FePt4 intermetallic (space group No. 87), (110) surface, 4.3-Å-thick slab by r²SCAN => density of states within about 0.2 eV of the Fermi level 1.129 states/eV per atom, spin polarisation near the Fermi level -42.27 %, largest spin moment on one atom 3.475 μB
Mg3Ru2PtSn3 intermetallic (space group No. 189), (10-10) surface, 19.4-Å-thick slab by HSE (remark: doubtful) => density of states within about 0.2 eV of the Fermi level 0.330 states/eV per atom
rhodium germanide Rh2Ge, thin (100)-oriented layer, thickness of about 11 Å, with substitution of the outermost Rh by Co by optB86b-vdW => density of states within about 0.2 eV of the Fermi level 0.939 states/eV per atom, spin polarisation near the Fermi level -27.82 %, largest spin moment on one atom 1.493 μB
manganese iron germanide MnFeGe (space group No. 59), (010) surface, 9.4-Å-thick slab by r²SCAN => density of states within about 0.2 eV of the Fermi level 0.624 states/eV per atom, spin polarisation near the Fermi level -39.61 %, largest spin moment on one atom 4.018 μB
Pd4CuIn intermetallic (space group No. 12), (110) surface, 10.4-Å-thick slab by LDA => density of states within about 0.2 eV of the Fermi level 0.517 states/eV per atom
NiAs-type niobium(II) sulfide (space group No. 194) by r²SCAN => density of states within about 0.2 eV of the Fermi level 0.651 states/eV per atom, mean Fermi velocity 5.575 10⁵ m/s
Ba4Sr3Ca2 intermetallic (space group No. 12), (100) surface, 9.0-Å-thick slab by GGA-PBEsol => density of states within about 0.2 eV of the Fermi level 2.350 states/eV per atom
Mg2ScZn intermetallic (space group No. 99), (110) surface, 4.4-Å-thick slab by LDA => density of states within about 0.2 eV of the Fermi level 0.940 states/eV per atom
Zr8NO2 (space group P-3m1), (10-10) surface, 17.5 Å film by r²SCAN => density of states within about 0.2 eV of the Fermi level 0.756 states/eV per atom
Zr4AuAg intermetallic (space group No. 123) by r2SCAN+D3(BJ) => density of states within about 0.2 eV of the Fermi level 0.488 states/eV per atom
hafnium vanadium carbide Hf2VC3 (space group No. 139), (110) surface, 9.0-Å-thick slab by OFR2 => density of states within about 0.2 eV of the Fermi level 0.298 states/eV per atom
HfAu5 (space group C2/m), (100) surface, 13.2 Å film by HSE12s => density of states within about 0.2 eV of the Fermi level 0.376 states/eV per atom
L10 FeNi (space group P4/mmm) by LDA => density of states within about 0.2 eV of the Fermi level 0.659 states/eV per atom, mean Fermi velocity 4.377 10⁵ m/s, spin polarisation near the Fermi level -31.71 %, largest spin moment on one atom 2.522 μB; vs lab value: Fe0.5Ni0.5 (alloy, Fm-3m): ordered moment = 2.6 μB (for Fe, neutron diffraction and magnetometry)
Sc3Au2Cu intermetallic (space group No. 123) by BLYP => density of states within about 0.2 eV of the Fermi level 0.744 states/eV per atom
Sc3Rh2Al intermetallic (space group No. 123), (110) surface, 9.1-Å-thick slab by r²SCAN (remark: doubtful) => density of states within about 0.2 eV of the Fermi level 0.658 states/eV per atom
LaYIrGa intermetallic (space group No. 38), (010) surface, 6.2-Å-thick slab by HISS => density of states within about 0.2 eV of the Fermi level 0.701 states/eV per atom